Calculated properties

* coherently strained Pt on Zn(0001): rev-vdW-DF2 (remark: the same calculation in r2SCAN+rVV10 missed its lab check on wetting) energy per atom to add monolayer 1 from the unstrained bulk metal (negative if it wets) 0.05 eV, energy per atom to add monolayer 2 from the unstrained bulk metal 0.29 eV, energy per atom to add monolayer 3 from the unstrained bulk metal 0.12 eV, change in surface energy from the first monolayer, against the bulk metal 0.13 J/m², energy per atom to bury the first monolayer under the substrate's top layer -0.41 eV
* Gd,Nb-codoped polar orthorhombic HfO$_2$ (Pca2₁) with 6.25% Gd and 6.25% Nb on the cation sites, unstressed, disorder represented by a single Hf$_{28}$Gd$_2$Nb$_2$O$_{64}$ quasirandom cell: PBEsol (remark: not checked against measurements) Hill bulk modulus 212 GPa, Hill shear modulus 107 GPa
* polar orthorhombic (Pca21) ZrO2 with Co on 3.12% of the cation sites and compensating vacancies on 1.56% of the O sites, stress-free, one quasi-random Zr31CoO63 cell, uniform polarization reversal with the polar and spacer layers swapping roles: HSE06 on r2SCAN+rVV10 geometries calculated band gap (at the transition state) 4.4 eV
* the aqueous cleavage of the Ge-Si bond of Ge(OSiH3)(SiH3)2-SiH3 (a cluster model of SiGe under its native oxide) by HF2⁻, 3 further explicit waters, etchant at 1 mol/L, associative path: B3LYP-D4/C-PCM (remark: this method missed its lab check; ωB97M-V's barriers for Ge and SiGe are far above those from measured etch rates) Gibbs energy rise at 25 °C (between the two points that set ωB97M-V's barrier) 169.9 kJ/mol
* protonolysis reaction TiF4 + (CH3)2NNH2 → Ti(CH3N(CH3)NH)F3 + HF in the gas phase: ωB97X-D3(BJ) activation entropy at 298 K and 1 bar (from separated reactants, singlet path) -172.9 J/(mol K), zero-point contribution to the activation enthalpy (from separated reactants, singlet path) -3.0 kJ/mol
* a-SiO$_2$ surface at a coverage of 4.1 OH/nm², gain peak (mostly the umbrella of CH3 bonded to Si) in the infrared difference spectrum (after less before, reacting groups only, field normal to the surface, 20 cm-1 line width) of the step O-H* + SiMe3(OEt) → O-SiMe3* + EtOH, cell area 1.5 nm²: r2SCAN+rVV10 (remark: such values missed their lab check in r2SCAN+rVV10; one small patch, and a learned potential made the glass; the product may have lower forms) harmonic wavenumber 1274 cm-1
* a-In–Ga–Zn–O with cation ratio In:Ga:Zn = 4:2:3, O atom (bonded to 1 In, 1 Ga and 1 Zn; 3.19 Å from the defect) at an O vacancy holding one H (charge +1; as H on metal; the missing O was bonded to 2 In and 1 Zn; nearest metals In at 2.0 Å, Zn at 2.1 Å, In at 2.1 Å, Ga at 3.5 Å and In at 3.5 Å): HSE06 on r2SCAN geometries (remark: such values missed their lab check; a learned potential made the glass) quadrupole coupling C_Q of ¹⁷O 4.31 MHz
* Rh$_4$Ba$_3$Ge$_{16}$ (space group I4/mmm, tetragonal), relaxed using the r2SCAN functional: r2SCAN mean Fermi velocity 4.29 ×10⁵ m/s
* gaseous (SiMe2O)3, name: hexamethylcyclotrisiloxane: ωB97M-V without VV10//ωB97X-D3(BJ) dipole moment 0.02 D, mean static electronic polarizability 21.8 Å³
* Si(nPr)(OMe)3 adsorbed on bare Mo(110), coverage 0.65 per nm², reacted: split into SiC5H13O2 (on Mo) and CH3O (on Mo), 1 Si-O bond opened: vdW-DF2 (remark: the same calculation in r2SCAN+rVV10 missed its lab check; other products may be lower) reactive adsorption energy from the gas (negative if exothermic) -1.35 eV
* gaseous Ge(OEt)2, name: diethoxogermanium: ωB97X-D3(BJ) Hirshfeld charge on the Ge atom 0.37 e, least positive Hirshfeld charge on one ethoxo ligand -0.19 e, most positive Hirshfeld charge on one ethoxo ligand -0.18 e
* H-terminated Si(001)-(2×1) apart from the reaction site, with one subsurface C atom directly below the reaction site, reaction Cl* + H* → HCl(g) (recombinative desorption) at neighbouring atoms of two dimers in one row (Si-Cl and Si-H), 2.36 nm² surface cell: r2SCAN+rVV10 (remark: the saddle may be that of another motion) zero-point correction to the activation barrier -0.07 eV
* silicon nitride, knocked-on silicon atom, β-Si$_3$N$_4$ lattice, 182 atoms, T = 0 K, one run, 56.3 eV primary knock-on atom with 4 bonds to N, launched along [-0.23 -0.31 0.54 1] at 41° to the vector to a bonded neighbour, aimed to miss the N atom 3.8 Å ahead by 0.8 Å: r2SCAN molecular dynamics distance of the struck atom from its site (at 36.22 fs) 3.33 Å, distance of the struck atom from its site (at 56.3 fs) 3.66 Å, distance of the struck atom from its site (at 83.27 fs) 3.96 Å, distance of the struck atom from its site (at 124.15 fs) 3.72 Å, distance of the struck atom from its site (at 184.66 fs) 3.74 Å, distance of the struck atom from its site (at 277.88 fs) 3.94 Å
* gaseous Ni(CNMe)⁻, doublet, anion of: (methyl isocyanide)nickel: ωB97X-D3(BJ) Ni-C distance (center to ligand) 1.750 Å
* interstitial H atom in the vicinity of the a-Al$_2$O$_3$/a-In$_3$GaZn$_2$O$_8$ interface, amorphous Al$_2$O$_3$ layer, 5.8 Å away from interface 1, bonded to 1 oxygen when the charge is +1 and to 2 aluminum when it is -1: HISS (remark: one site in one model; its depth differs with its charge; the same calculation in HSE06 missed its lab check) effective correlation energy U (charge 0) -3.35 eV
* surface decomposition of CH$_2$N* to CH$_2$* + N* on the Si termination of Mo$_5$Si$_3$(110): r2SCAN+rVV10//rev-vdW-DF2 (remark: the same calculation in rev-vdW-DF2 missed its lab check) activation barrier from the adsorbed reactant 1.49 eV